Compound  Symmetry  Case  Theory  Remark  Result
AgB3O5  Pna21  temp. 600 K  DFT (r2SCAN)  -  frequency at which the normalised accumulated lattice thermal conductivity reaches 50% 299 cm-1; frequency at which the normalised accumulated lattice thermal conductivity reaches 90% 862 cm-1
Cu2ZnSnTeSe3  Cm  hole carriers  r2SCAN with spin–orbit coupling  The undoped crystal's own electrons and holes change the coefficient by 10 μV/K or more up to 10¹⁹ per cm³ at 300 K, up to 10²⁰ at 600 K and up to 10²⁰ at 900 K, and the second set's often at heavier doping and lower temperature too. Those values, of which some even have their sign reversed, hang on the overlap, and on giving electrons and holes the same relaxation time. r2SCAN can close a real gap. HSE06 gives these bands a gap of 0.48 eV  thermopower S with 1e+18 carriers/cm³ at 300 K -21 uV/K; thermopower S with 1e+19 carriers/cm³ at 300 K 76 uV/K; thermopower S with 1e+20 carriers/cm³ at 300 K 107 uV/K; thermopower S with 1e+21 carriers/cm³ at 300 K 55 uV/K
Zr10Ge7  P-31m  -  DFT (r2SCAN)  -  free-carrier plasma frequency 2.5 eV; ⟨v_F²⟩^(1/2) 0.32 ×10⁶ m/s; ħω_ln 17 meV; ħω̄_2 19 meV; EPC constant λ × second moment of the phonon energy ⟨ω²⟩ 120 meV²; phonon energy at which the cumulative electron-phonon coupling λ(ω) reaches half its total 17 meV
Ti3TaAl2C2  P3m1  -  DFT (r2SCAN)  -  maximum phonon energy 87 meV
Fe5Ni2  I4/mmm  -  DFT (r2SCAN)  without LO-TO splitting  maximum zone-center phonon frequency (no LO-TO splitting) 312 cm-1
PNF2  Cmc21  -  r2SCAN and r2SCAN+rVV10  signs depend on the cell's orientation  Pockels coefficient r23 1.75 pm/V; Pockels coefficient r33 -1.62 pm/V; Pockels coefficient r42 0.87 pm/V; Pockels coefficient r13 0.49 pm/V; Pockels coefficient r51 0.24 pm/V
Rb2HgS2  Pbcm  -  DFT (r2SCAN)  -  fixed-lattice dE_VBM/dT at 300 K 0.82 meV/K; ZPR_v at fixed lattice constants 144 meV; fixed-lattice ΔE_VBM(300 K) 340 meV
ErPdP  Pnma  conduction-band electrons  r2SCAN with spin–orbit coupling  The undoped crystal's own electrons and holes change the coefficient by 10 μV/K or more up to 10²⁰ per cm³ at 300 K, up to 10²⁰ at 600 K and up to 10²⁰ at 900 K, and the second set's often at heavier doping and lower temperature too. Those values hang on the overlap, and on giving electrons and holes the same relaxation time. r2SCAN can close a real gap. In the DFT code and without spin-orbit coupling, HSE06 gives these bands no gap  thermopower S with 1e+18 carriers/cm³ at 600 K -28 uV/K; thermopower S with 1e+19 carriers/cm³ at 600 K -40 uV/K; thermopower S with 1e+20 carriers/cm³ at 600 K -118 uV/K; thermopower S with 1e+21 carriers/cm³ at 600 K -80 uV/K
Sr3MnTiO7  I4mm  at 600 K  r2SCAN+U  -  intragranular κ_lat along the a axis (grain size 100 nm) 3.5 W/(m·K); grain-interior phonon thermal conductivity parallel to b at 100 nm grain size 3.5 W/(m·K); single-grain lattice thermal conductivity κl (c axis, 100 nm grain) 1.7 W/(m·K)
Ag3InGa2Se6  I-4  holes  r2SCAN with spin–orbit coupling  The undoped crystal's own electrons and holes change the coefficient by 10 μV/K or more up to 10¹⁹ per cm³ at 900 K, and the second set's often at heavier doping and lower temperature too. Those values, of which some even have their sign reversed, hang on the gap, and on giving electrons and holes the same relaxation time. r2SCAN usually makes a gap too narrow. HSE06 gives these bands a gap of 1.21 eV  maximum PF/τ at 300 K 6.0 ×10¹⁰ W/(m K² s); maximum PF/τ at 600 K 16 ×10¹⁰ W/(m K² s); maximum PF/τ at 900 K 23 ×10¹⁰ W/(m K² s)
SnSi2S6  C2/c  -  DFT (r2SCAN)  -  root-mean-square displacement of Sn along one axis at 298 K 0.110 Å; root-mean-square displacement of Si along one axis at 298 K 0.100 Å; root-mean-square displacement of S along one axis at 298 K 0.127 Å
Sr6CdHf(BO3)6  R-3  -  DFT (r2SCAN)  -  frequency of the most intense Raman mode 285 cm-1; area % of the strongest Raman peak 19; scattering efficiency of the strongest Raman line 24 ×10⁻⁹ per cm per sr; Raman scattering efficiency integrated over the whole spectrum 130 ×10⁻⁹ per cm per sr; Tr(ε∞)/3 3.12